Calculated properties

1. isolated Na adatom on θ-TaN (0001) whose next N sites are all taken by NH: transition-state theory on r2SCAN+rVV10 with rev-vdW-DF2's prefactor (remark: this method missed its lab check on barriers; the program warned about an electronic state; the slab's magnetism may be an artefact; an idealized termination) rate per path of hopping in the easiest direction (25 °C) 1.5e+07 s⁻¹, rate per path of hopping in the easiest direction (100 °C) 1.9e+08 s⁻¹, rate per path of hopping in the easiest direction (250 °C) 3.6e+09 s⁻¹, rate per path of hopping in the easiest direction (400 °C) 1.9e+10 s⁻¹
2. reaction of F⁻(aq) with the low-k SiOCH model cluster Si(CH3)(OH)2-OSiH3 that breaks the Si–O bond, 1 further explicit water, etchant at 1 mol/L, associative path: r2SCAN-D4/SMD//B3LYP-D4 (remark: this method missed its lab check; with so few waters the barrier may be far off) Gibbs energy barrier at 25 °C (largest rise from the reactants or any minimum reached first) 41.9 kJ/mol, log10 of the Eyring rate per bond in s⁻¹ (25 °C, 1 mol/L of etchant) 5.5
3. amorphous In-Ga-Zn oxide (In:Ga:Zn = 1:1:4), Zn atom (bonded to 5 O at 1.98 to 2.16 Å), defect-free, quenched sample 5: r2SCAN with semicore states (remark: such values missed their lab check; a learned potential made the glass) quadrupole coupling C_Q of ⁶⁷Zn -11.6 MHz
4. CHOH on Cp-precovered Rh(111) (1.9 Cp/nm²), 1.57 nm² cell: rev-vdW-DF2 (remark: this method missed its lab check on clean surfaces; the clean surface's cell may differ in width) change in adsorption energy from the clean surface (positive if weaker) 0.03 eV